Computed values

At the transition-state theory on optB88-vdW//r2SCAN+rVV10 level, Hf(NO3)4 adsorbed on a full inhibitor layer of butanethiol (bound by BuSH → C4H9S* + ½ H2; 6.1 per nm²) on clean W(110) surface (1.48 nm² cell, gas at 10 Pa) (remark: not checked against measurements; the adsorbed precursor is ionized, so this holds only at about one per cell; with estimated vibrations) shows a log10 of the equilibrium fractional coverage by the intact molecule, ignoring reactions (250 °C) of -4.6.

According to transition-state theory on optB88-vdW//r2SCAN+rVV10, tris(methylcyclopentadienyl)yttrium adsorbed on OH-terminated amorphous HfO2 (6.7 OH nm⁻²) (1.19 nm² cell, gas at 10 Pa) (remark: not checked against measurements; crowded by its periodic images; one patch of a glass that a learned potential made) has a log10 of the equilibrium fractional coverage by the intact molecule, ignoring reactions (250 °C) of -0.9.

At the transition-state theory on optB88-vdW//r2SCAN+rVV10 level, bis(ethylcyclopentadienyl)ruthenium adsorbed on a full inhibitor layer of 3-hexyne (bound by hexyne + H* → C6H11*; 3.1 per nm²), less one molecule per cell, on O-terminated TiN(111) with 1 ML O on the sites of the next N layer and H on 1/3 of the O atoms (1.62 nm² cell, gas at 10 Pa) (remark: not checked against measurements; with estimated vibrations) shows a log10 of the equilibrium fractional coverage by the intact molecule, ignoring reactions (250 °C) of -8.0.

At the transition-state theory on rev-vdW-DF2//r2SCAN+rVV10 level, MoCl5 adsorbed on clean Cu(100) surface (1.01 nm² cell, gas at 10 Pa) (remark: this method missed its lab check on desorption) shows a log10 of the equilibrium fractional coverage by the intact molecule, ignoring reactions (250 °C) of 0.0.

At the transition-state theory on r2SCAN+rVV10 level, H2 adsorbed on β-Si3N4(0001) with 6.0 OH and 6.0 NH per nm², carrying the product of Ru(chd)(CO)3 → Ru(chd)(CO)2* + CO (1.50 nm² cell, gas at 10 Pa) (remark: not checked against measurements; the reference surface relaxed to a lower form; the slab has a lower form) shows a log10 of the equilibrium fractional coverage by the intact molecule, ignoring reactions (250 °C) of -7.9.

According to transition-state theory on rev-vdW-DF2//r2SCAN+rVV10, TaCl5 adsorbed on a full inhibitor layer of butanethiol (bound by BuSH → C4H9S* + ½ H2; 5.7 per nm²) on bare Ru(0001) (1.57 nm² cell, gas at 10 Pa) (remark: not checked against measurements; with estimated vibrations) has a log10 of the equilibrium fractional coverage by the intact molecule, ignoring reactions (400 °C) of -9.3.

At the transition-state theory on rev-vdW-DF2//r2SCAN+rVV10 level, tricarbonyl(1,3-cyclohexadiene)ruthenium adsorbed on bare cubic TaN(100), distorted (1.54 nm² cell, gas at 10 Pa) (remark: not checked against measurements; a structure isn't fully relaxed; its electronic state is in doubt; the ideal slab's distortion is peculiar to this cell) shows a log10 of the equilibrium fractional coverage by the intact molecule, ignoring reactions (250 °C) of 0.0.

According to transition-state theory on HSE06-D3(BJ)//r2SCAN+rVV10, MoCl5 adsorbed on a full inhibitor layer of pyridine (bound by pyridine → C5H4N* + H*; 2.0 per nm²) on amorphous MoO3 surface bearing 4.1 OH groups per square nanometer, a model of the native oxide on Mo metal (1.46 nm² cell, gas at 10 Pa) (remark: not checked against measurements; its electronic state is in doubt; one patch of a glass that a learned potential made; with estimated vibrations) has a log10 of the equilibrium fractional coverage by the intact molecule, ignoring reactions (400 °C) of -0.4.

At the transition-state theory on HSE06-D3(BJ)//r2SCAN+rVV10 level, HfCl4 adsorbed on a full inhibitor layer of (dimethylamino)trimethylsilane (bound by SiMe3(NMe2) → SiMe3(NMe2)*; 0.9 per nm²) on amorphous Al2O3 bearing 7.2 fluorine atoms per square nanometer (1.11 nm² cell, gas at 10 Pa) (remark: not checked against measurements; one patch of a glass that a learned potential made; the slab has a lower form; with estimated vibrations) shows a log10 of the equilibrium fractional coverage by the intact molecule, ignoring reactions (250 °C) of -0.2.

According to transition-state theory on optB88-vdW//r2SCAN+rVV10, bis(ethylcyclopentadienyl)ruthenium adsorbed on a full inhibitor layer of butylphosphonic acid (bound by BuPO3H2 → PC4H10O3* + ½ H2; 5.4 per nm²), less one molecule per cell, on bare Co(0001) (1.47 nm² cell, gas at 10 Pa) (remark: not checked against measurements; with estimated vibrations) has a log10 of the equilibrium fractional coverage by the intact molecule, ignoring reactions (250 °C) of -5.8.

According to transition-state theory on rev-vdW-DF2//r2SCAN+rVV10, RuO4 adsorbed on H-terminated Si(110) (one H per top-layer Si atom) (1.25 nm² cell, gas at 10 Pa) (remark: not checked against measurements; a lower, reacted state exists; an electron probably moves on adsorption) has a log10 of the equilibrium fractional coverage by the intact molecule, ignoring reactions (250 °C) of -8.6.

At the transition-state theory on rev-vdW-DF2//r2SCAN+rVV10 level, tetrakis(dimethylamido)molybdenum adsorbed on a full inhibitor layer of bis(dimethylamino)dimethylsilane (bound by SiMe2(NMe2)2 + H* → SiC4H12N* + C2H7N; 2.1 per nm²) on OH-terminated amorphous SiO2 (4.1 OH nm⁻²) (1.45 nm² cell, gas at 10 Pa) (remark: not checked against measurements; one patch of a glass that a learned potential made; the slab has a lower form; with estimated vibrations) shows a log10 of the equilibrium fractional coverage by the intact molecule, ignoring reactions (250 °C) of -10.3.

At the transition-state theory on optB88-vdW//r2SCAN+rVV10 level, H2 adsorbed on hydroxylated monoclinic ZrO2(-111), with 4.5 bridging OH per nm², carrying the product of O-H* + Mo(NMe2)4 → O-Mo(NMe2)3* + HNMe2 (1.33 nm² cell, gas at 10 Pa) (remark: not checked against measurements; a bond of the adsorbed molecule is much longer than in the gas; includes a rearrangement of the surface; the precursor's own reaction is doubtful) shows a log10 of the equilibrium fractional coverage by the intact molecule, ignoring reactions (250 °C) of -10.3.

At the transition-state theory on rev-vdW-DF2//r2SCAN+rVV10 level, Mo(CO)6 adsorbed on a full inhibitor layer of 3-hexyne (bound by hexyne → C6H9* + ½ H2; 3.3 per nm²) on bare Mo(110) (1.54 nm² cell, gas at 10 Pa) (remark: not checked against measurements; with estimated vibrations) shows a log10 of the equilibrium fractional coverage by the intact molecule, ignoring reactions (250 °C) of -9.6.